Within r2SCAN+U, BaLaCoTaO<sub>6</sub> [Cm] is found to have a quadrupole coupling size (La) of 36.5 MHz, a highest NQR line (La) of 7.73 MHz, a field gradient Vzz (Co) of 9.95 ×10²¹ V/m², a field gradient's asymmetry (Co) of 0.04, a quadrupole coupling size (Co) of 101 MHz and a highest NQR line (Co) of 21.7 MHz.